Simulation summary

Task: estimate the r²SCAN+rVV10 result for monoclinic Cu2CdSiSeS3 (Cm).
Answer: bulk elastic modulus 81 GPa

Task: estimate the r²SCAN+rVV10 result for monoclinic In3AsP2 (Cc).
Answer: bulk elastic modulus 67 GPa

Task: estimate the r2SCAN meta-GGA result for tetragonal Hf2AuSb3 (P-4m2).
Answer: bulk elastic modulus 107 GPa

Task: estimate the r²SCAN+rVV10 result for monoclinic CuCrAs2S6 (C2).
Answer: bulk elastic modulus 36 GPa

Task: estimate the r2SCAN meta-GGA result for orthorhombic YAu3 (Pmmn).
Answer: bulk elastic modulus 112 GPa

Q: What does r2SCAN meta-GGA give for trigonal LaAgCdP2 (P3m1)?
A: The bulk elastic modulus is 77 GPa.

Q: What does r2SCAN meta-GGA give for orthorhombic SrB4S7 (Pmn21)?
A: The bulk elastic modulus is 71 GPa.

Task: estimate the r2SCAN meta-GGA result for triclinic Sr4Sn11IrO16 (P1).
Answer: bulk elastic modulus 38 GPa

Q: What does DFT (PBEsol) give for WC-type ZrSe (P-6m2)?
A: The bulk elastic modulus is 132 GPa.

Q: What does r²SCAN+rVV10 give for α-anhydrous cadmium sulfate?
A: The bulk elastic modulus is 80 GPa.

Q: What does r2SCAN meta-GGA give for orthorhombic WCrB (Pnma)?
A: The bulk elastic modulus is 336 GPa.

Task: estimate the r²SCAN+rVV10 result for orthorhombic NbPdGe (Pnma).
Answer: bulk elastic modulus 196 GPa

Q: What does r²SCAN+rVV10 give for monoclinic Zr2S3 (C2/m)?
A: The bulk elastic modulus is 88 GPa.

Task: estimate the r2SCAN meta-GGA result for triclinic YAl31C16Se8S8 (P1).
Answer: bulk elastic modulus 112 GPa

Task: estimate the r2SCAN meta-GGA result for orthorhombic Hg3TeSe2 (Imm2).
Answer: bulk elastic modulus 46 GPa

Task: estimate the r2SCAN meta-GGA result for hexagonal NaPt3Ga2 (P6/mmm).
Answer: bulk elastic modulus 135 GPa

Task: estimate the r2SCAN meta-GGA result for LuAgSb2 (P4/nmm).
Answer: bulk elastic modulus 71 GPa

Q: What does r2SCAN meta-GGA give for cubic Ti2TcFe (Fm-3m)?
A: The bulk elastic modulus is 170 GPa.

Q: What does r²SCAN+U+rVV10 give for orthorhombic CoPt3O6 (Cmmm)?
A: The bulk elastic modulus is 228 GPa.

Q: What does r2SCAN meta-GGA give for cubic CsAg (Pm-3m)?
A: The bulk elastic modulus is 9 GPa.

Q: What does r2SCAN meta-GGA give for FeB-type YPt (Pnma)?
A: The bulk elastic modulus is 111 GPa.

Task: estimate the r2SCAN meta-GGA result for AgCrHfS4 (Imma).
Answer: bulk elastic modulus 81 GPa

Q: What does r2SCAN meta-GGA give for orthorhombic La4PtCu3 (Pmm2)?
A: The bulk elastic modulus is 58 GPa.

Q: What does r2SCAN meta-GGA give for tetragonal NaTbO2 (I41/amd)?
A: The bulk elastic modulus is 107 GPa.